Calculated properties

At the r2SCAN level, a Ge dangling bond (backed by two Si and one Ge) with N in place of the Ge near the interface of SiO2 on relaxed Si0.25Ge0.75(001) (within Si0.25Ge0.75, 0.9 Å from interface no. 1) (remark: one site in one model; one charge is only metastable; the same calculation in HSE06 missed its lab check) shows a thermodynamic charge-state transition energy (0/-1) from the valence band top of Si0.25Ge0.75 of 0.58 eV, a thermodynamic charge-state transition energy (0/-2) from the valence band top of Si0.25Ge0.75 of 0.58 eV and a thermodynamic charge-state transition energy (-1/-2) from the valence band top of Si0.25Ge0.75 of 0.58 eV.